Simulation summary

When ZnTe (F-43m) is measured, the band gap is 2.3 eV (bulk). PBE0 gives ZnTe a computed direct band gap of 2.918 eV.
LAK predicts that ordered PtS0.5Se1.5 (space group P21/m) (remark: doubtful: it includes the strain energy of another functional's geometry) has a ΔEf of -0.42 eV/atom.
WC gives ordered Sn0.2Si0.8C (space group R3m) a CBM effective mass of 0.36 m_0.
GGA-PBE predicts that W3Fe3C (space group Fd-3m) has a largest local spin magnetic moment μ_spin of 0.830 Bohr magnetons.